KScSe2 (R-3m)
functional: r²SCAN+rVV10
splitting of the top two valence bands: 0.00 eV

CdZnIn4O8 (R3m)
functional: r²SCAN
splitting of the top two valence bands: 0.00 eV

Lu5Y3O12 (I2_12_12_1)
functional: r²SCAN
splitting of the top two valence bands: 0.01 eV

Ca6Sn2O (Fm-3m)
functional: r²SCAN
splitting of the top two valence bands: 0.09 eV